{"formula": "scandium indium aluminum oxide Sc2InAlO6", "sg": "R3, rhombohedral", "case": "Sc-site Ti (site 1 of 2), 1 in 8", "xc": "TPSS", "net spin moment of the cell [μB]": 1, "largest spin moment on one atom [μB]": 0.830}
{"formula": "C40 VSi2", "case": "(0001) slab, 8.5 Å film", "measured": "VSi2 (P6222): work function = 3.2 eV (298 K)", "xc": "DFT-PBEsol", "work function [eV]": 4.20}